Simulation summary

[r²SCAN-D4/SMD//B3LYP-D4] reaction of the silicon oxynitride model cluster Si(OSiH₃)(NH₂)₂-NHSiH₃ with aqueous F⁻ to break the Si–N bond, plus 3 explicit H2O, etchant conc. 1 M, proceeding associatively (remark: this method missed its lab check; ωB97M-V's Si-N barriers are far below those from measured etch rates): overall free-energy barrier ΔG‡ (25 °C, largest climb from the reactants or any earlier minimum) = 68.2 kJ/mol, log10(k_Eyring/s⁻¹) per bond at 25 °C with 1 mol/L etchant = 0.8
[CCSD(T)//PBE0-D3(BJ)] gas-phase reaction SiH2Br2 → SiHBr2 + H: BDE_298 = 377.3 kJ/mol